First-principles data

With PBE+D3(BJ), we obtain for TaMoS3Se (P3m1) a unit cell dimension a of 3.259 Å and a unit cell dimension c of 12.13 Å.
Calculations on the (001) surface of Ni2GeSi (P21/m) (11.5 Å film) with PET-OMat-S (machine-learned potential) yield a surface energy σ of 1.3 J/m².